Calculated properties

Q: What does r²SCAN give for InLiO (space group P4/mmm, no. 123)?
A: The density of states within about 0.2 eV of the Fermi level is 0.124 states/eV per atom.

Task: estimate the PBE result for LuNiFeO4 (space group R3m) (-3% biaxial strain in the (0001) plane) (remark: doubtful).
Answer: density of states within about 0.2 eV of the Fermi level 0.534 states/eV per atom and spin polarisation near the Fermi level -80.54 %

Q: What does rSCAN give for Ni$_2$O$_2$Se (space group I4$_1$md, no. 109) (at 4.5 GPa)?
A: The density of states within about 0.2 eV of the Fermi level is 0.618 states/eV per atom, the spin polarisation near the Fermi level is 37.58 % and the largest spin moment on one atom is 1.007 μB.

Task: estimate the PBEsol result for In5Sb4As (space group R3m) (+3% uniaxial strain along [0001], other dimensions held).
Answer: density of states within about 0.2 eV of the Fermi level 0.038 states/eV per atom, energy relative to the unstrained cell 7.396 meV/atom and uniaxial stress, positive in tension 2.350 GPa